Simulation summary

Si-N cleavage reaction in silicon nitride wet etching by aqueous OH⁻ (model cluster Si(NH₂)(OH)₂-NH₂), with 3 extra explicit water molecules and 1 M etchant, via an associative route by DLPNO-CCSD(T)/CBS//B3LYP-D4 plus ωB97M-V/SMD solvation (remark: this method missed its lab check) => ΔG(INT4) vs. separated reactants (adduct, 25 °C) 5.4 kJ mol⁻¹, relative Gibbs energy of TS4 (Si-N bond breaking, 25 °C, separated reactants set to zero) 7.6 kJ mol⁻¹